r2SCANh run on LaLu14AgBi16O48 (P1), no spin finished: density = 9.10 g cm⁻³
DFT (r2SCAN) run on Sc3Pb2N2 (R-3m) finished: computed band gap Eg = 0.0 eV
DFT (PBEsol) run on Pt2HfIn (110) (Fm-3m) finished: surface energy γ = 1.4 J m⁻²
r2SCAN+rVV10 run on In7P5Te3 (10-14) (R3m) finished: surface energy γ = 0.7 J m⁻²
DFT (r2SCAN) run on Mn2ZrO6 (Pbcn) finished: density = 5.59 g cm⁻³, decomposition energy (negative if stable) = 14 meV atom⁻¹, cohesive energy per atom = 5.82 eV/atom
hybrid DFT (HSE06) run on Mg2Be6Te3Se5 (Pm), carriers: holes finished: mh* in the lightest direction (HSE06) = 0.33 m_0, HSE06 hole effective mass along the heaviest direction = 1.29 m_0, assured hole density-of-states effective mass (HSE06) = 0.55 m_0, hole Fermi surface complexity factor (HSE06) = 1.0, assured p-type complexity factor at the HSE06 level = 1.0, smallest HSE06 direct gap between the top two valence bands near the band edge = 0.12 eV
DFT (r2SCAN) run on Nb3C2 (R-3c) finished: density = 7.72 g cm⁻³, decomposition energy (negative if stable) = 40 meV atom⁻¹, cohesive energy per atom = 7.50 eV/atom, D(EF) = 0.55 per eV per atom
DFT (r2SCAN) run on ScNi4Si (P6_3/mmc) finished: B0 = 180 GPa